Calculated properties

LaBi3O2Se4 (R3m, no. 160) | r²SCAN with spin-orbit coupling | Rashba coupling strength αR at the bottom of the conduction band in r2SCAN 0.84 eV Å | r²SCAN single-axis weight of the spin polarisation at the bottom of the conduction band 50 % | overall proportion of CBM spin polarization along one axis from r2SCAN 50 % | ΔE_valley (VBM, r2SCAN) 0.000 meV
In2SbAs (I-42d, no. 122) | r²SCAN with spin-orbit coupling | Rashba coupling strength αR at the bottom of the conduction band in r2SCAN 0.01 eV Å | ΔE_valley (VBM, r2SCAN) 0.000 meV